Relaxed structures from a DFT study of Co on Zr's site in free-standing monolayer 1T-ZrS2

They can include metastable forms and reference structures, such as a clean host or a free molecule. Learned potentials proposed many of the starting structures, and made any amorphous part.

A slab (CoS72Zr35, charge +2, net moment 1 μB), relaxed in r2SCAN+rVV10:
108
Lattice="22.0701 0 0 -11.035 19.1132 0 0 0 19" pbc="T T F"
S 5.508 1.113 7.819
S -7.431 16.853 7.914
S -3.659 16.992 7.9
S 1.507 1.093 8.005
S 9.184 1.082 7.98
S 12.89 1.076 8.043
S -0.077 4.288 8.01
S 3.658 4.292 7.983
S 7.333 4.274 8.031
S -1.857 7.426 8.041
S 1.841 7.454 8.045
S -3.691 10.58 8.017
S 0.024 10.617 8.023
S -5.548 13.725 7.978
S -1.814 13.79 7.965
S 1.89 13.814 8.046
S 0.037 16.999 7.99
S 20.274 1.04 8.136
S 16.603 1.059 8.115
S 18.375 4.237 8.055
S 11.023 4.269 8.066
S 14.704 4.258 8.085
S 12.855 7.44 8.127
S 16.535 7.409 8.069
S 5.52 7.468 8.094
S 9.188 7.462 8.127
S 3.714 10.644 8.094
S 14.683 10.563 8.08
S 12.83 13.704 8.089
S 3.752 17 8.085
S 11.021 10.645 8.2
S 7.39 10.675 8.173
S 5.592 13.844 8.16
S 9.247 13.968 8.341
S 7.531 16.98 8.287
S 11.24 17.394 8.678
Zr 3.677 0.051 9.043
Zr 1.809 3.205 9.34
Zr -5.46 15.927 9.283
Zr 7.353 -0.001 9.371
Zr 11.033 0.009 9.436
Zr 5.483 3.21 9.423
Zr -3.643 12.734 9.391
Zr 0.021 12.746 9.444
Zr -1.818 15.922 9.38
Zr 14.714 0.027 9.51
Co -0.215 0.374 9.502
Zr 9.17 3.183 9.461
Zr 12.852 3.188 9.503
Zr 16.527 3.191 9.531
Zr -1.88 3.256 9.503
Zr -3.688 6.386 9.503
Zr 0.005 6.396 9.471
Zr 3.654 6.387 9.49
Zr 7.341 6.373 9.525
Zr 14.696 6.356 9.55
Zr -5.493 9.511 9.501
Zr -1.821 9.563 9.451
Zr 1.845 9.577 9.496
Zr -7.28 12.606 9.504
Zr 3.692 12.763 9.536
Zr -9.026 15.634 9.507
Zr 1.844 15.941 9.473
Zr 11.019 6.353 9.553
Zr 9.188 9.534 9.616
Zr 12.861 9.518 9.607
Zr 5.509 9.564 9.56
Zr 7.359 12.746 9.624
Zr 5.513 15.969 9.576
Zr 18.396 0.035 9.669
Zr 11.005 12.689 9.718
Zr 9.15 15.954 9.966
S -9.655 18.074 10.338
S 3.601 1.969 10.718
S -5.684 18.088 10.662
S 7.283 2.077 10.837
S -3.696 14.892 10.798
S -1.908 18.049 10.823
S -0.004 2.075 10.87
S 10.992 2.103 10.903
S 5.47 5.25 10.914
S -1.823 5.318 10.949
S 1.815 5.266 10.889
S -3.651 8.498 10.934
S -0.007 8.509 10.916
S -5.455 11.677 10.923
S -1.839 11.701 10.872
S 1.823 11.702 10.931
S -7.246 14.852 10.919
S -0.024 14.886 10.87
S 1.804 18.065 10.904
S 14.691 2.13 10.955
S 18.393 2.211 10.996
S 9.159 5.267 10.951
S 12.86 5.285 10.976
S 16.564 5.319 10.961
S 3.656 8.488 10.956
S 7.327 8.467 11.006
S 11.031 8.463 11.032
S 14.75 8.483 10.984
S 5.503 11.699 11.015
S 12.953 11.661 11.025
S 3.664 14.898 10.966
S 5.485 18.089 11.018
S 9.328 18.346 11.01
S 9.179 11.661 11.097
S 11.185 14.855 11.093
S 7.309 14.893 11.181

A slab (CoS72Zr35, charge +2, net moment 1 μB), relaxed in r2SCAN+rVV10:
108
Lattice="22.0701 0 0 -11.035 19.1132 0 0 0 19" pbc="T T F"
S 5.577 1.098 7.924
S 3.739 4.282 7.925
S 1.667 0.963 7.994
S -0.019 4.211 8.027
S 7.434 4.293 8.019
S 18.262 4.326 7.985
S 12.877 13.652 7.986
S 5.524 13.807 8.045
S -7.398 16.991 8.025
S 3.684 16.994 8.044
S 7.379 17.003 8.001
S 20.424 1.034 8.131
S 9.202 1.066 8.058
S 12.879 1.088 8.08
S 16.558 1.104 8.062
S 11.071 4.278 8.111
S -1.871 7.427 8.122
S 1.83 7.423 8.062
S 5.524 7.437 8.06
S 9.24 7.45 8.112
S -3.701 10.605 8.147
S -0.011 10.614 8.091
S 3.674 10.614 8.069
S 7.382 10.609 8.082
S -5.54 13.779 8.122
S -1.849 13.797 8.091
S 1.83 13.799 8.072
S 9.234 13.787 8.063
S -3.692 16.986 8.061
S -0.006 16.988 8.068
S 11.106 17.17 8.131
S 14.715 4.281 8.152
S 12.895 7.445 8.19
S 16.539 7.439 8.18
S 11.064 10.603 8.153
S 14.712 10.605 8.18
Zr 3.745 0.103 9.227
Zr 1.962 3.192 9.229
Zr 20.01 3.297 9.219
Zr 12.86 15.682 9.219
Co 10.968 19.075 9.307
Zr 5.583 3.223 9.403
Zr 9.208 15.953 9.447
Zr 7.387 19.111 9.448
Zr 9.214 3.193 9.504
Zr 0.014 6.349 9.5
Zr 3.694 6.407 9.497
Zr 7.372 6.384 9.505
Zr -1.817 9.566 9.54
Zr 1.838 9.555 9.509
Zr 5.525 9.576 9.497
Zr 0.009 12.748 9.538
Zr 3.678 12.746 9.501
Zr -3.659 12.757 9.54
Zr 7.348 12.764 9.474
Zr -1.841 15.928 9.507
Zr 1.842 15.926 9.501
Zr 5.531 15.936 9.469
Zr -5.53 15.951 9.499
Zr -3.639 19.109 9.495
Zr 0.021 19.11 9.496
Zr 3.694 19.095 9.473
Zr 12.853 3.187 9.56
Zr 16.472 3.166 9.596
Zr -3.698 6.442 9.622
Zr 11.042 6.375 9.601
Zr 9.186 9.537 9.562
Zr -5.518 9.557 9.615
Zr -7.305 12.691 9.622
Zr 10.978 12.682 9.597
Zr 14.702 6.372 9.651
Zr 12.869 9.547 9.651
S 9.35 18.14 10.741
S 3.731 2.153 10.756
S 1.845 5.169 10.848
S -5.635 18.127 10.847
S 7.337 2.132 10.897
S 18.486 2.156 10.865
S -1.823 5.171 10.888
S 5.515 5.287 10.898
S 3.679 8.472 10.942
S 5.528 11.694 10.933
S 3.706 14.882 10.922
S 7.397 14.908 10.907
S 11.111 14.932 10.865
S -7.469 14.95 10.888
S -1.859 18.064 10.941
S 1.856 18.054 10.931
S 5.573 18.066 10.906
S 0.486 1.451 10.953
S 11.024 2.107 10.964
S 14.715 2.081 10.99
S 9.17 5.294 10.974
S 12.86 5.285 11.044
S 16.575 5.286 11.032
S -3.647 8.498 11.044
S 0.018 8.451 10.955
S 7.336 8.493 10.966
S 11.007 8.495 11.045
S -5.499 11.706 11.044
S -1.829 11.687 10.981
S 1.854 11.674 10.952
S 9.16 11.703 10.991
S 12.865 11.711 11.033
S -3.707 14.904 10.954
S 0.002 14.882 10.952
S -9.532 18.804 10.951
S 14.725 8.502 11.076

A slab (CoS72Zr35, charge +2, net moment 3 μB), relaxed in r2SCAN+rVV10:
108
Lattice="22.0701 0 0 -11.035 19.1132 0 0 0 19" pbc="T T F"
S 1.743 1.131 7.615
S 5.549 1.106 7.66
S 3.741 4.311 7.705
S -3.669 17.006 7.746
S 9.202 1.085 7.845
S -0.114 4.272 7.758
S -1.897 7.426 7.827
S 1.85 7.464 7.777
S -3.72 10.586 7.838
S 0.002 10.628 7.796
S -5.571 13.742 7.823
S -1.835 13.804 7.781
S -7.474 16.882 7.783
S 0.035 17.012 7.841
S 12.912 1.079 7.946
S 18.349 4.209 7.937
S 7.379 4.274 7.851
S 11.061 4.268 7.946
S 16.522 7.402 7.936
S 5.56 7.472 7.867
S 14.674 10.576 7.947
S 3.723 10.658 7.872
S 1.884 13.829 7.866
S 14.739 4.235 8.009
S 12.878 7.442 8.013
S 9.225 7.469 7.969
S 7.406 10.676 8.002
S 12.817 13.736 7.972
S 5.585 13.879 8.029
S 3.771 16.995 7.996
S 20.21 0.968 8.115
S 11.034 10.666 8.073
S 16.681 0.998 8.152
S 9.223 13.997 8.282
S 7.533 17.013 8.348
S 11.119 17.451 8.723
Zr 3.717 0.073 8.894
Zr 1.866 3.268 8.986
Co 0.034 0.591 9.08
Zr -5.463 15.936 9.13
Zr 7.372 0.002 9.236
Zr 5.524 3.223 9.23
Zr 0.004 6.408 9.187
Zr 3.678 6.415 9.228
Zr -1.827 9.57 9.239
Zr 1.841 9.581 9.239
Zr -3.653 12.739 9.214
Zr 0.014 12.75 9.238
Zr -1.82 15.923 9.213
Zr 11.045 0.007 9.31
Zr 9.194 3.189 9.317
Zr -1.879 3.257 9.348
Zr 7.359 6.383 9.335
Zr 5.516 9.576 9.349
Zr 3.68 12.75 9.349
Zr 1.835 15.942 9.325
Zr 14.727 0.015 9.417
Zr 12.867 3.185 9.415
Zr 11.033 6.361 9.425
Zr 14.708 6.356 9.45
Zr 18.381 6.384 9.352
Zr -5.498 9.519 9.355
Zr 14.775 12.623 9.371
Zr -9.038 15.675 9.375
Zr 16.539 3.164 9.478
Zr 9.19 9.541 9.464
Zr 12.863 9.533 9.487
Zr 7.353 12.749 9.473
Zr 5.484 15.933 9.548
Zr 10.984 12.709 9.594
Zr 7.374 19.058 9.896
Zr 9.074 15.96 10.068
S -9.752 18.166 10.291
S 3.584 2.031 10.491
S -5.664 18.098 10.52
S 0.103 2.123 10.612
S 1.832 5.258 10.59
S -3.704 14.891 10.632
S 7.282 2.099 10.682
S -1.765 5.345 10.748
S 5.46 5.273 10.697
S 0.007 8.493 10.666
S 3.638 8.477 10.711
S -1.839 11.692 10.672
S 1.801 11.672 10.716
S -0.047 14.862 10.698
S -1.906 18.036 10.682
S 10.986 2.101 10.784
S 9.152 5.28 10.796
S -3.628 8.508 10.76
S 7.311 8.466 10.821
S -5.45 11.69 10.767
S 5.464 11.657 10.832
S 3.595 14.841 10.845
S -7.249 14.878 10.772
S 1.776 18.039 10.787
S 14.687 2.126 10.883
S 12.863 5.296 10.869
S 16.594 5.34 10.857
S 11.026 8.472 10.897
S 14.763 8.499 10.859
S 12.956 11.675 10.899
S 18.469 2.272 10.952
S 9.168 11.648 10.961
S 11.223 14.872 10.991
S 5.369 18.03 11.028
S 7.195 14.766 11.13
S 8.983 18.016 11.385

A slab (CoS72Zr35, charge +2, net moment 3 μB), relaxed in r2SCAN+rVV10:
108
Lattice="22.0701 0 0 -11.035 19.1132 0 0 0 19" pbc="T T F"
S 2.028 1.171 7.725
S 5.725 1.129 7.937
S 3.842 4.392 7.935
S -0.089 4.195 8.099
S 7.514 4.338 8.138
S -7.45 16.937 8.113
S 9.257 1.081 8.219
S 18.225 4.303 8.177
S 1.836 7.445 8.175
S 5.567 7.477 8.217
S -0.01 10.62 8.241
S 12.84 13.637 8.191
S -1.844 13.794 8.243
S -3.672 16.98 8.18
S 12.898 1.092 8.308
S 16.552 1.083 8.324
S 11.106 4.291 8.319
S -1.893 7.422 8.252
S 9.27 7.472 8.319
S -3.713 10.599 8.293
S 3.686 10.628 8.255
S 7.397 10.625 8.309
S -5.555 13.763 8.258
S 1.838 13.803 8.272
S 5.523 13.807 8.289
S 9.217 13.793 8.329
S 0.011 16.99 8.256
S 3.683 16.991 8.289
S 7.362 16.99 8.294
S 20.382 0.953 8.392
S 14.719 4.269 8.383
S 12.899 7.447 8.405
S 16.525 7.428 8.361
S 11.058 10.613 8.387
S 14.695 10.598 8.364
S 11.024 17.178 8.409
Zr 3.766 0.166 9.09
Zr 2.025 3.179 9.089
Zr 5.622 3.246 9.411
Zr 19.998 3.292 9.385
Zr 12.852 15.672 9.411
Zr 7.385 0.006 9.616
Zr 0.034 6.333 9.587
Zr 3.698 6.392 9.611
Zr -5.533 15.975 9.595
Zr 9.228 3.193 9.677
Zr 7.38 6.395 9.676
Zr 1.836 9.547 9.658
Zr -1.817 9.557 9.675
Zr 5.517 9.56 9.69
Zr -0.004 12.739 9.705
Zr 3.661 12.735 9.718
Zr 7.322 12.735 9.73
Zr -3.667 12.76 9.678
Zr -1.849 15.929 9.661
Zr 1.825 15.915 9.719
Zr 5.501 15.918 9.732
Zr 9.164 15.891 9.74
Zr 0.004 19.11 9.691
Zr 3.656 19.086 9.728
Zr 7.31 19.103 9.735
Zr 12.853 3.189 9.797
Zr 16.465 3.176 9.848
Zr -3.689 6.442 9.779
Zr 11.043 6.375 9.822
Zr 9.189 9.535 9.798
Zr -5.514 9.557 9.78
Zr -7.299 12.695 9.787
Co 10.638 18.893 9.773
Zr 14.704 6.375 9.863
Zr 12.874 9.544 9.864
Zr 10.984 12.669 9.857
S 3.717 2.147 10.702
S 0.523 1.485 10.92
S 1.869 5.12 10.865
S -5.667 18.174 10.869
S -9.506 18.847 10.927
S 7.302 2.149 11
S -1.794 5.169 11.023
S 5.512 5.25 10.999
S -7.45 14.968 11.039
S 18.495 2.173 11.09
S 0.012 8.415 11.075
S 3.667 8.451 11.091
S 1.824 11.647 11.131
S -1.847 11.674 11.127
S -3.739 14.914 11.08
S -0.035 14.867 11.132
S 11.124 14.926 11.105
S -1.882 18.063 11.093
S 11.004 2.105 11.169
S 14.706 2.085 11.235
S 9.162 5.29 11.161
S 16.596 5.306 11.24
S -3.635 8.499 11.199
S 7.325 8.476 11.169
S -5.489 11.712 11.202
S 5.503 11.674 11.159
S 9.157 11.69 11.239
S 12.894 11.715 11.246
S 3.666 14.858 11.16
S 7.354 14.874 11.186
S 1.827 18.042 11.159
S 5.523 18.045 11.184
S 9.146 18.026 11.208
S 12.868 5.294 11.268
S 11.019 8.495 11.269
S 14.746 8.512 11.275

A slab (CoS72Zr35, charge +2, net moment 5 μB), relaxed in r2SCAN+rVV10:
108
Lattice="22.0701 0 0 -11.035 19.1132 0 0 0 19" pbc="T T F"
S 5.529 1.096 7.812
S 1.73 1.156 7.81
S 9.189 1.07 7.949
S -0.064 4.282 7.927
S 3.69 4.285 7.901
S -1.865 7.43 7.949
S 1.844 7.453 7.931
S -3.696 10.594 7.935
S 0.012 10.625 7.921
S -5.544 13.75 7.92
S -1.825 13.804 7.899
S -7.41 16.88 7.874
S -3.663 17.003 7.878
S 0.03 17.006 7.941
S 12.891 1.071 8.003
S 14.719 4.242 8.033
S 18.37 4.238 7.999
S 7.348 4.258 7.964
S 11.037 4.255 8.003
S 9.199 7.447 8.026
S 12.867 7.43 8.038
S 16.536 7.412 7.992
S 5.534 7.458 7.98
S 3.712 10.646 7.976
S 14.69 10.583 7.994
S 12.831 13.732 8.005
S 1.88 13.821 7.959
S 3.745 17 8.025
S 16.614 1.035 8.111
S 20.185 1.054 8.062
S 11.027 10.636 8.083
S 7.386 10.659 8.051
S 5.576 13.846 8.055
S 9.23 13.96 8.236
S 7.523 16.989 8.248
S 11.216 17.394 8.654
Zr 3.692 0.038 9.056
Co -0.059 0.635 9.217
Zr 1.833 3.228 9.277
Zr -3.653 12.741 9.33
Zr -5.474 15.927 9.267
Zr -1.823 15.925 9.335
Zr 11.038 0.006 9.404
Zr 5.499 3.207 9.375
Zr 9.179 3.182 9.404
Zr -1.872 3.262 9.441
Zr -3.69 6.388 9.433
Zr 0.003 6.408 9.365
Zr 3.672 6.398 9.379
Zr 7.352 6.374 9.433
Zr 16.568 9.524 9.418
Zr -1.827 9.571 9.359
Zr 1.847 9.58 9.373
Zr 5.518 9.571 9.444
Zr 14.768 12.634 9.429
Zr 0.018 12.752 9.355
Zr 3.692 12.757 9.436
Zr -9.054 15.683 9.445
Zr 1.843 15.94 9.407
Zr -3.679 19.11 9.361
Zr 14.723 0.021 9.461
Zr 12.86 3.186 9.456
Zr 16.537 3.177 9.489
Zr 11.026 6.358 9.467
Zr 14.702 6.36 9.477
Zr 9.192 9.54 9.499
Zr 12.861 9.532 9.5
Zr 7.371 12.752 9.502
Zr 5.513 15.947 9.51
Zr 11.001 12.71 9.585
Zr 7.382 19.094 9.717
Zr 9.142 15.963 9.946
S -9.692 18.069 10.33
S 3.613 2.006 10.685
S -5.657 18.081 10.669
S 7.301 2.097 10.805
S 0.039 2.166 10.829
S 1.832 5.302 10.79
S 5.477 5.278 10.831
S 0.002 8.516 10.811
S 3.655 8.495 10.841
S -5.468 11.682 10.846
S -1.834 11.695 10.792
S 1.822 11.689 10.829
S -3.686 14.878 10.758
S -0.02 14.869 10.806
S -1.89 18.039 10.798
S 11 2.11 10.86
S 14.695 2.13 10.916
S 9.167 5.283 10.874
S 12.863 5.299 10.907
S 16.567 5.331 10.9
S -1.813 5.351 10.867
S -3.652 8.513 10.85
S 7.329 8.475 10.897
S 11.03 8.473 10.93
S 14.744 8.494 10.897
S 5.497 11.681 10.902
S 12.937 11.66 10.926
S -7.257 14.859 10.863
S 3.651 14.87 10.89
S 1.806 18.047 10.862
S 18.423 2.222 10.958
S 9.178 11.654 10.976
S 11.177 14.821 11.024
S 5.448 18.043 10.989
S 7.265 14.826 11.094
S 9.093 18.109 11.19

A slab (CoS72Zr35, net moment 1 μB), relaxed in r2SCAN+rVV10:
108
Lattice="22.0701 0 0 -11.035 19.1132 0 0 0 19" pbc="T T F"
S 5.479 1.043 8.044
S 3.642 4.222 8.045
S 7.345 4.24 8.035
S 11.035 4.24 8.035
S 14.722 4.242 8.038
S 9.19 7.435 8.034
S 12.879 7.435 8.035
S 11.035 10.628 8.038
S 12.87 13.844 8.05
S 1.654 0.955 8.145
S 9.185 1.045 8.054
S 12.887 1.046 8.058
S 16.594 1.045 8.055
S 20.402 0.968 8.148
S -0.005 4.248 8.064
S 18.425 4.224 8.051
S -1.829 7.429 8.08
S 1.827 7.428 8.079
S 5.498 7.432 8.053
S 16.57 7.432 8.055
S -3.669 10.624 8.08
S 0 10.619 8.089
S 3.671 10.625 8.08
S 7.35 10.636 8.056
S 14.722 10.635 8.055
S -5.516 13.814 8.08
S -1.838 13.804 8.089
S 1.842 13.806 8.091
S 5.521 13.819 8.083
S 9.203 13.851 8.055
S -7.358 16.984 8.062
S -3.687 16.982 8.079
S 0.002 16.98 8.081
S 3.693 16.986 8.085
S 7.37 16.995 8.079
S 11.037 17.188 8.15
Co -0.001 0 9.5
Zr 7.336 -0.002 9.497
Zr 11.035 0 9.501
Zr 14.734 0.002 9.505
Zr 18.445 0.008 9.512
Zr -1.813 3.139 9.504
Zr 1.806 3.143 9.49
Zr 5.494 3.172 9.47
Zr 9.188 3.182 9.472
Zr 12.879 3.183 9.476
Zr 16.568 3.179 9.474
Zr -3.668 6.354 9.499
Zr -0.001 6.351 9.527
Zr 3.667 6.354 9.496
Zr 7.35 6.365 9.472
Zr 11.035 6.371 9.467
Zr 14.718 6.369 9.475
Zr -5.517 9.556 9.499
Zr -1.839 9.551 9.526
Zr 1.839 9.551 9.524
Zr 5.518 9.557 9.5
Zr 9.197 9.561 9.475
Zr 12.874 9.563 9.474
Zr -3.683 12.746 9.526
Zr 0.001 12.742 9.532
Zr 3.686 12.747 9.528
Zr -7.365 12.759 9.502
Zr 7.369 12.758 9.5
Zr 11.035 12.761 9.474
Zr -5.536 15.937 9.525
Zr -1.844 15.929 9.526
Zr 1.847 15.931 9.529
Zr 5.539 15.942 9.529
Zr 9.224 15.972 9.519
Zr 12.847 15.97 9.5
Zr -7.411 19.108 9.489
S -0.002 1.927 10.854
S 3.669 2.117 10.923
S 7.343 2.128 10.916
S 11.033 2.133 10.92
S 14.722 2.132 10.922
S 18.393 2.129 10.94
S 1.834 5.265 10.947
S 5.515 5.296 10.916
S 9.194 5.308 10.909
S 12.873 5.31 10.911
S 16.551 5.3 10.92
S -3.686 8.479 10.945
S 3.686 8.476 10.943
S 7.364 8.488 10.919
S 11.035 8.493 10.91
S 14.705 8.49 10.92
S -5.535 11.682 10.945
S 5.538 11.682 10.945
S 9.207 11.684 10.921
S 12.865 11.684 10.92
S 11.042 14.863 10.94
S -9.368 18.147 10.852
S -5.559 18.068 10.946
S -1.852 18.067 10.944
S 1.85 18.067 10.947
S 9.382 18.159 10.857
S -1.836 5.272 10.951
S 0.001 8.486 10.962
S -1.843 11.678 10.965
S 1.846 11.678 10.965
S -7.388 14.889 10.951
S -3.686 14.871 10.962
S 0.001 14.872 10.966
S 3.691 14.872 10.965
S 7.392 14.888 10.958
S 5.556 18.07 10.957

A slab (CoS72Zr35, net moment 3 μB), relaxed in r2SCAN+rVV10:
108
Lattice="22.0701 0 0 -11.035 19.1132 0 0 0 19" pbc="T T F"
S 5.554 1.086 7.806
S 1.801 1.178 7.751
S -0.066 4.289 7.933
S 3.695 4.296 7.898
S -7.396 16.856 7.886
S -3.656 16.99 7.917
S 9.191 1.061 7.965
S 12.885 1.063 8.021
S 14.711 4.243 8.032
S 7.357 4.255 7.95
S 11.038 4.251 8.004
S 18.353 4.265 8.018
S -1.861 7.443 7.983
S 9.202 7.45 8.014
S 12.867 7.438 8.037
S 16.533 7.432 8.011
S 1.825 7.463 7.951
S 5.535 7.469 7.973
S -3.688 10.602 7.981
S 0.003 10.632 7.972
S 14.692 10.594 8.016
S 3.697 10.653 7.999
S 7.384 10.665 8.05
S -5.533 13.749 7.964
S 12.831 13.738 8.026
S -1.825 13.803 7.957
S 1.869 13.823 8.008
S 0.028 16.995 7.984
S 16.602 1.027 8.119
S 20.119 1.08 8.056
S 11.031 10.643 8.086
S 5.56 13.856 8.085
S 3.739 16.989 8.066
S 9.232 13.964 8.255
S 7.52 16.966 8.285
S 11.209 17.378 8.667
Zr 3.664 0.051 9.019
Co -0.013 0.601 9.184
Zr 1.794 3.173 9.283
Zr 5.482 3.209 9.345
Zr -5.478 15.938 9.315
Zr 11.046 0.008 9.429
Zr 20.251 3.146 9.447
Zr 9.178 3.179 9.406
Zr -0.011 6.374 9.413
Zr 3.649 6.37 9.366
Zr 7.343 6.374 9.411
Zr -5.489 9.504 9.45
Zr -1.832 9.555 9.419
Zr 1.843 9.563 9.41
Zr 5.507 9.561 9.443
Zr -3.654 12.738 9.389
Zr 0.02 12.742 9.414
Zr -1.822 15.924 9.392
Zr -3.686 19.111 9.388
Zr 14.748 0.024 9.49
Zr 12.874 3.182 9.463
Zr 16.565 3.178 9.475
Zr -3.661 6.337 9.456
Zr 11.03 6.353 9.459
Zr 14.717 6.358 9.47
Zr 9.189 9.541 9.486
Zr 12.864 9.533 9.505
Zr 14.772 12.633 9.458
Zr 3.694 12.756 9.471
Zr 7.367 12.755 9.504
Zr -9.061 15.694 9.473
Zr 1.848 15.944 9.46
Zr 10.997 12.717 9.593
Zr 5.521 15.961 9.569
Zr 7.437 19.106 9.724
Zr 9.143 15.982 9.995
S -9.663 18.077 10.322
S 3.63 1.991 10.672
S -5.659 18.092 10.68
S 7.298 2.112 10.805
S 0.048 2.231 10.839
S 1.854 5.305 10.795
S 5.486 5.273 10.817
S 3.671 8.49 10.848
S -1.835 11.694 10.848
S -3.688 14.882 10.809
S -1.89 18.052 10.831
S 10.998 2.121 10.871
S 14.694 2.143 10.923
S 9.163 5.291 10.865
S 12.859 5.305 10.905
S 16.551 5.326 10.911
S -1.827 5.358 10.881
S -3.665 8.517 10.886
S 0.009 8.51 10.853
S 7.334 8.469 10.889
S 11.023 8.473 10.925
S 14.731 8.487 10.911
S -5.481 11.684 10.885
S 1.83 11.682 10.871
S 5.507 11.671 10.914
S 12.929 11.654 10.942
S -7.263 14.864 10.898
S -0.018 14.871 10.86
S 3.651 14.862 10.936
S 1.799 18.057 10.895
S 18.406 2.22 10.979
S 9.177 11.645 10.978
S 5.442 18.059 11.01
S 7.264 14.801 11.121
S 11.18 14.809 11.058
S 9.056 18.077 11.249

A slab (CoS72Zr35, net moment 3 μB), relaxed in r2SCAN+rVV10:
108
Lattice="22.0701 0 0 -11.035 19.1132 0 0 0 19" pbc="T T F"
S 1.801 1.037 7.908
S 5.559 1.071 7.942
S 3.705 4.275 7.942
S 9.211 1.054 8.035
S -0.057 4.246 7.992
S 11.058 4.249 8.042
S 7.383 4.262 7.998
S 1.831 7.436 8.035
S 5.517 7.448 8.033
S 9.208 7.451 8.041
S -7.389 16.941 7.992
S -3.679 16.983 8.035
S 16.629 1.009 8.149
S 12.9 1.051 8.075
S 14.735 4.234 8.069
S 18.412 4.199 8.066
S -1.845 7.423 8.052
S 12.887 7.442 8.055
S 16.566 7.425 8.059
S -3.682 10.618 8.059
S -0.005 10.619 8.06
S 3.677 10.632 8.069
S 7.359 10.645 8.074
S 11.033 10.645 8.07
S 14.711 10.637 8.059
S -5.531 13.805 8.052
S -1.841 13.802 8.06
S 1.844 13.808 8.088
S 5.521 13.83 8.118
S 9.188 13.895 8.15
S 12.839 13.85 8.067
S 0.011 16.983 8.07
S 3.703 16.981 8.118
S 20.356 0.91 8.217
S 7.382 17.002 8.213
S 10.963 17.173 8.214
Zr 3.644 0.041 9.267
Zr 1.853 3.135 9.271
Zr 5.519 3.187 9.402
Zr 11.035 0.001 9.498
Zr 14.726 0.005 9.534
Zr -1.801 3.122 9.502
Zr 9.2 3.185 9.456
Zr 12.884 3.186 9.502
Zr 16.574 3.165 9.515
Zr -3.664 6.345 9.494
Zr 0.008 6.341 9.478
Zr 3.668 6.361 9.461
Zr 7.358 6.374 9.456
Zr 11.041 6.374 9.481
Zr 14.725 6.367 9.494
Zr -1.843 9.544 9.497
Zr 1.833 9.548 9.491
Zr -5.517 9.556 9.497
Zr 5.516 9.555 9.497
Zr 9.2 9.563 9.501
Zr 12.875 9.569 9.496
Zr -3.691 12.747 9.495
Zr -0.007 12.738 9.509
Zr 3.676 12.737 9.535
Zr 7.365 12.748 9.531
Zr -7.37 12.764 9.494
Zr 11.024 12.77 9.517
Zr -1.849 15.927 9.492
Zr 1.834 15.928 9.536
Zr -9.229 15.987 9.504
Zr -5.537 15.952 9.476
Zr -3.691 19.111 9.464
Co 11.038 19.098 9.497
Zr 5.512 15.926 9.591
Zr 9.173 15.973 9.734
Zr 7.39 19.075 9.728
S 0.069 1.94 10.785
S 3.657 2.11 10.784
S 1.845 5.219 10.847
S -5.591 18.102 10.847
S -9.317 18.205 10.789
S 7.333 2.135 10.876
S 11.024 2.132 10.924
S -1.809 5.27 10.929
S 5.514 5.284 10.875
S 9.191 5.307 10.903
S 12.876 5.314 10.931
S 16.564 5.31 10.939
S -3.678 8.479 10.932
S 0 8.469 10.923
S 3.674 8.468 10.919
S 7.357 8.481 10.923
S 11.039 8.494 10.932
S 14.716 8.497 10.933
S -5.533 11.692 10.932
S -1.853 11.674 10.936
S 1.825 11.662 10.95
S 12.88 11.691 10.94
S -7.377 14.916 10.93
S -3.701 14.88 10.923
S -1.863 18.062 10.92
S 14.714 2.133 10.959
S 18.418 2.173 11.005
S 5.515 11.664 10.959
S 9.202 11.676 10.959
S -0.022 14.863 10.951
S 3.652 14.85 10.994
S 11.092 14.865 11.005
S 1.826 18.058 10.96
S 7.325 14.835 11.055
S 5.479 18.04 11.054
S 9.236 18.072 11.092
